Computed values

K2LiSb [Cmcm] by hybrid DFT (HSE06) → net magnetization 0.00 μB/atom
KBaPtF7 [P1] by DFT (r2SCAN) → net magnetization 0.00 μB/atom
manganese monofluoride (MnF) [R-3m] by hybrid DFT (HSE06) → net magnetization 0.00 μB/atom
HfNF [P4/nmm] by DFT-PBE → net magnetization 0.00 μB/atom
GaMoO3 [R3c] by r2SCAN+U → net magnetization 0.60 μB/atom
FeTi3N3 [P4/mmm] by DFT (r2SCAN) (remark: the magnetic order is undecided) → net magnetization 0.16 μB/atom
BiThO2F3 [P2_1/m] by DFT (r2SCAN) → net magnetization 0.00 μB/atom
Li3Ga2 [R-3m] by DFT (r2SCAN) → net magnetization 0.00 μB/atom
ZnIr2S4 [Fd-3m] by r2SCAN+rVV10 → net magnetization 0.00 μB/atom
TlNiCl3 [Pm-3m] by r2SCAN+U+rVV10 → net magnetization 0.00 μB/atom
CoPt4SnSe12 [C2/m] by r2SCAN+rVV10 → net magnetization 0.00 μB/atom
NaMn2O4 [P2/m] by r2SCAN+U (remark: the magnetic order is undecided) → net magnetization 1.00 μB/atom
cotunnite-type calcium hydride [Pnma] by DFT-PBE → net magnetization 0.00 μB/atom
Mn2RhP2 [P-4m2] by DFT (r2SCAN) → net magnetization 0.00 μB/atom
Cs3FeSe2I2 [Immm] by r2SCAN+rVV10 → net magnetization 0.00 μB/atom
AlNbCl8 [Pmmn] by r2SCAN+D4 → net magnetization 0.00 μB/atom